Simulation summary

crystal; space group; case; functional; remark; result
D022 TaPd3; -; -; BEEF-vdW; -; density of states within about 0.4 eV of the Fermi level 0.397 states/eV per atom
Ag4BiSb; F-43m; -; LDA; -; density of states within about 0.4 eV of the Fermi level 0.363 states/eV per atom
MgY8S4; I4/m; -; LDA; -; density of states within about 0.4 eV of the Fermi level 0.766 states/eV per atom
tetragonal Ag15In4Bi; P4/mmm; neutral In vacancy (V(In)) (site 1 of 2), 40 atoms per supercell; mBEEF; -; density of states within about 0.4 eV of the Fermi level 0.295 states/eV per atom
rhombohedral Ag3Cu4; R3; -; HSE12s; -; density of states within about 0.4 eV of the Fermi level 0.227 states/eV per atom
trigonal GeSiC; P-3m1; neutral Si-on-Ge antisite defect (Si(Ge)), 24 atoms per supercell; vdW-DF-cx; -; density of states within about 0.4 eV of the Fermi level 0.109 states/eV per atom
tetragonal Sr2MgPd3Ge4; P-4m2; neutral Mg-on-Ge antisite defect (Mg(Ge)) (site 1 of 3), 30 atoms per supercell; r2SCAN; -; density of states within about 0.4 eV of the Fermi level 0.447 states/eV per atom
rhombohedral CaBi2RuO6; R3; Cd replacing Bi (Cd(Bi)) (site 1 of 2), 1 in every 6 substituted; r2SCAN+rVV10; -; "density of states within about 0.4 eV of the Fermi level 0.271 states/eV per atom; spin polarisation near the Fermi level -99.31 %; net spin moment of the cell 7 μB; largest spin moment on one atom 1.520 μB"
hexagonal Nb2Mn3Pd; P6_3/mmc; Pt replacing Pd (Pt(Pd)), 1 in every 6 substituted; PBEsol; -; density of states within about 0.4 eV of the Fermi level 0.990 states/eV per atom
rhombohedral Nb24Te7Br; R3; close dopant pair; r2SCAN; -; density of states within about 0.4 eV of the Fermi level 0.531 states/eV per atom
cubic YbNi2Sn; Pm-3m; -; rMS-RPBEl; -; density of states within about 0.4 eV of the Fermi level 0.629 states/eV per atom
rhombohedral Ca3BiO6; R-3; neutral Ca-on-Bi antisite defect (Ca(Bi)) (site 1 of 2), 40 atoms per supercell; vdW-DF3-opt2; -; density of states within about 0.4 eV of the Fermi level 1.084 states/eV per atom
B11 TiAu; P4/nmm; Rh substituting for Au, 1 in 16; PBEsol; -; density of states within about 0.4 eV of the Fermi level 0.649 states/eV per atom
hexagonal Bi; P6_3/mmc; neutral Bi self-interstitial (Bi(i)), 32 atoms per supercell; PBEsol; -; density of states within about 0.4 eV of the Fermi level 0.408 states/eV per atom
tetragonal RuIr3; I4/mmm; -; HISS; -; density of states within about 0.4 eV of the Fermi level 0.587 states/eV per atom
monoclinic Bi3TeSe3; P2_1/m; -; PBEsol; -; "density of states within about 0.4 eV of the Fermi level 0.324 states/eV per atom; shear modulus (Hill average) 12.36 GPa; Young's modulus (Hill average) 33.37 GPa; Poisson's ratio (Hill average) 0.350; longitudinal speed of sound in a polycrystal 2.701 km/s; transverse speed of sound in a polycrystal 1.298 km/s"
tetragonal Sc4Mn4Pb3Si; I4mm; -; PBEsol; -; "density of states within about 0.4 eV of the Fermi level 0.831 states/eV per atom; spin polarisation near the Fermi level -13.51 %; shear modulus (Hill average) 42.74 GPa; Young's modulus (Hill average) 111.2 GPa; highest zone-centre vibration of the computed cell 307.4 cm⁻¹; largest spin moment on one atom 2.371 μB"
tetragonal MgPt2In; I4/mmm; neutral Mg vacancy (V(Mg)), 32 atoms per supercell; r2SCAN; -; density of states within about 0.4 eV of the Fermi level 0.265 states/eV per atom
BaRhPtIn2; P4/nmm; neutral Ba vacancy, 30-atom cell; MS1; -; density of states within about 0.4 eV of the Fermi level 0.469 states/eV per atom
zinc-blende MnSe; F-43m; -; PBEsol; -; "density of states within about 0.4 eV of the Fermi level 0.521 states/eV per atom; spin polarisation near the Fermi level -50.16 %; shear modulus (Hill average) 11.88 GPa; Young's modulus (Hill average) 32.44 GPa; elastic constant C11 49.14 GPa; elastic constant C12 35.42 GPa"
La12In3Al; P4/mmm; -; LDA; -; density of states within about 0.4 eV of the Fermi level 1.178 states/eV per atom
monoclinic Y3Pd8Au; Cm; Cu replacing Pd (Cu(Pd)) (site 4 of 4), 1 in every 24 substituted; r2SCAN; doubtful: the cells may differ in a second way, such as a distortion that only some of them made, so their differences needn't come from the stated change; density of states within about 0.4 eV of the Fermi level 0.410 states/eV per atom
rhombohedral Mn21Au2C6; R3m; close dopant pair; PBEsol; doubtful; "density of states within about 0.4 eV of the Fermi level 1.073 states/eV per atom; spin polarisation near the Fermi level 5.77 %; net spin moment of the cell 11.3 μB; largest spin moment on one atom 1.634 μB; interaction energy of the pair (negative for attraction) -1.326 eV"
Nb6C5N; P-31m; -; optB88-vdW; -; density of states within about 0.4 eV of the Fermi level 0.438 states/eV per atom